crystal & space group & functional & result \\
\hline
Al$_{7}$FeAg$_{16}$B$_{8}$O$_{32}$ & P1, no. 1 & DFT (r2SCAN) & K$_{0}$ 154 GPa \\
In$_{2}$LiK$_{5}$NHS$_{5}$ & P$\bar{1}$, no. 2 & r2SCAN+rVV10 & cell volume per atom 24.9 A^3/atom \\
Bi3Sb3F22 & P1 & hybrid DFT (HSE06) & calculated minimum direct band gap 5.51 eV; calculated E$_{g}$ (with SOC) 4.98 eV; ΔE vs. competing phases -8 meV atom⁻¹ \\
Bi$_{6}$Se & R$\bar{3}$m, no. 166 & r2SCAN+D4 & calculated band-gap energy 0.00 eV \\
Bi$_{2}$Pd$_{2}$Ba(11$\bar{2}$) slab & P2$_{1}$/m, no. 11 & r2SCAN+rVV10 & work function Φ 3.74 eV \\
Al$_{2}$Zn$_{3}$Ni$_{6}$Ge$_{3}$ & Ia$\bar{3}$, no. 206 & hybrid DFT (HSE06) & calculated band-gap energy 0.00 eV \\
WBaS$_{4}$ & I4$_{1}$/a, no. 88 & HSE06+D3 & calculated band-gap energy 2.23 eV \\
WSnNaRb$_{4}$O$_{3}$F$_{9}$ & R3m, no. 160 & DFT (r2SCAN) & modulus of rigidity (G) 19 GPa; modulus of elasticity 46 GPa \\